Task: estimate the r²SCAN result for an O atom (bonded to 2 In, 1 Ga and 1 Zn; 2.95 Å from the defect) at interstitial H (charge -1; as H on metal; nearest metals Zn at 1.6 Å, Zn at 1.8 Å, Ga at 2.6 Å, Zn at 2.7 Å and In at 3.2 Å) in amorphous InGaZnO$_4$ (remark: not checked against measurements; a learned potential made the glass; usually not the lowest form at this charge; without the cell's charged background, about 0.2 eV higher per unit of positive charge; with the core hole its sign may differ).
Answer: initial-state O 1s binding-energy shift (relative to its element's mean in the defect-free film) -0.06 eV and initial-state O 1s binding-energy shift (relative to the same atom without the defect) -0.03 eV